{"formula": "gas-phase dissociative ionization e⁻ + AuMe2(PMe3) → AuMe2 + PMe3⁺ + 2 e⁻", "xc": "ωB97M-V//ωB97X-D3(BJ)", "remark": "not checked against measurements", "thermochemical reaction threshold ΔE(0 K) [eV]": 8.91}